Calculated properties

At the rev-vdW-DF2 level, the tungsten vanadium tantalum sulfide W2VTaS8 in #44 shows a net moment of 0.09 μB/atom.